DFT results

r²SCAN+rVV10 run on monoclinic La6P5(010) surface (C2/m, No. 12), top layer a half layer of La2P, then La2P2 finished: direction-averaged surface stress (tensile positive) = 0.3 N/m
r²SCAN run on PtIn2 (Fm-3m), (111) surface, ending in In over Pt finished: direction-averaged surface stress (tensile positive) = 1.0 N/m
r²SCAN run on BaNi2Ge2 (I4/mmm), (101) surface, ending in Ge over Ni finished: direction-averaged surface stress (tensile positive) = 1.0 N/m
r²SCAN+U+rVV10 run on triclinic MnInF3(100) surface (P-1, No. 2), top layer In, then F finished: direction-averaged surface stress (tensile positive) = 0.5 N/m